First-principles data

We ran HSE06, on the structure from B3LYP on In4AsP3 (Amm2) and found that its HSE06 electronic dielectric constant is 10.25. We ran linear response in r2SCAN on RhCaBa2 (No. 12) (spin-orbit: if heavy) and found that its EPC constant λ (r2SCAN, SOC-corrected where applicable) is 0.24. When chalcopyrite copper aluminum diselenide (No. 122) (carriers: holes) is calculated with PBEsol, with HSE06's band energies, the acoustic-phonon contribution to the hole resistivity, to the nearest 5% is 0.00 % and the HSE06 valence-band density-of-states mass is 0.78 m0. When Pt2LaSi2(1 1 1) surface (No. 129) is calculated with r²SCAN, the vacuum work function is 3.92 eV. We ran r2SCAN with independent particles and HSE06's gap, at 589 nm on γ-antimony(III) oxide and found that its birefringence Δn at 589 nm for a photon energy below the direct gap is 0.049 and its refractive index n at 589 nm (below the direct band gap) is 2.38. When WC-type VN (P-6m2) is calculated with G0W0@r2SCAN, the τ_e at 2 eV (G₀W₀) is 11.2 fs, the G0W0 electron inelastic mean free path at 2 eV is 3.6 nm, the G0W0 electron inelastic mean free path at 5 eV is 0.5 nm, the G0W0 hole lifetime at 2 eV is 6.2 fs and the hole λ_inel (2 eV, G₀W₀) is 2.7 nm. When Bi2Ge3O9 (P63/m) is calculated with r²SCAN, the magnetic moment is 0.00 μ_B/atom. When Ta2Re (I4/mmm) is calculated with r²SCAN, the magnetic moment is 0.00 μ_B/atom. We ran r2SCAN+rVV10 on TlSe-type InGaSe2 (I4/mcm) and found that its volume is 25.3 A^3/atom. When Ca2La2MgTi3O12 (P1) is calculated with r²SCAN, the largest principal value of the r2SCAN BTE lattice thermal conductivity tensor at 300 K is 2.74 W/mK. When Zr2ScN3 (No. 71) is calculated with r²SCAN, the relative width of the superconducting gap distribution on the Fermi surface in r2SCAN, with any spin-orbit coupling correction is 54 %, the r2SCAN London penetration depth λ_L in the clean limit, including any SOC correction is 35 nm, the intrinsic coherence length ξ_0 (r²SCAN, SOC-corrected where applicable) is 241 nm, the r2SCAN λ⟨ω²⟩ with spin-orbit correction where applied is 1035 meV² and the r2SCAN logarithmically averaged phonon energy ħω_log, with the spin-orbit coupling correction if any is 36.9 meV. When VIn3O6 (No. 146) is calculated with r2SCAN+U, the formation energy is -2.04 eV atom⁻¹. We ran r2SCAN+rVV10 on Be2TeSe (No. 115) and found that its bulk elastic modulus is 69 GPa. When NaZn4Sb3 (P63/mmc) is calculated with r2SCAN+rVV10, the formation energy is -0.16 eV atom⁻¹. We ran r2SCAN+DMFT at 600 K with a fixed double counting on Pd7Fe5 (No. 123) (double counting: fixed, bands: r2scan, kelvin: 600) and found that its relative resistivity variation (assumed scattering rate 1/τ → 0.1/τ) is 8 %, its S²σ (paramagnetic, DMFT, T = 600 K) is 0.9 μW/(cm K²) and its κ_el (DMFT, PM phase, T = 600 K) is 14.6 W/mK. We ran r²SCAN on InTiZrN (No. 186) and found that its formation energy is -1.19 eV atom⁻¹.